Q: What does PBEsol ΔSCF on r2SCAN+rVV10 geometries give for a surface Ti atom (bonded to H and 8 Si, and to Si of the adsorbate; 0.1 Å above the adsorbate-free surface's top heavy atom) beside intact adsorbed SiH3(NiPr2) on clean (001) face of TiSi2 in the C54 structure (coverage = 0.64/nm2) (remark: its lab check passed, but had no case like this; the thin slab distorts; the surface is metastable, as it has a lower form; its calibration, in a metal, may not carry over; a bond of the surface opens)?
A: The Ti 2p3/2 binding energy (referenced to the Fermi level, calibrated to one measured line) is 453.80 eV.